DFT results

1. InN (P6_3mc, #186), (0001) Shockley partial with b = 1/3⟨1-100⟩ and 90° character, b = 1/3⟨1-100⟩, ξ ∥ ⟨11-20⟩, gliding on (0001), best core geometry from the search, dipole configuration under periodic boundary conditions, core spacing 12 Å: r2SCAN (remark: not checked against measurements; the cell has little or no gap, so it may not be converged) minimum In-N bond length in the N core 2.10 Å, max. In-N bond length, N core 2.54 Å, In-In bond length (at the N core) 3.12 Å, shortest N–N bond in the N dislocation core 1.29 Å, maximum N–N bond length at the N core 1.33 Å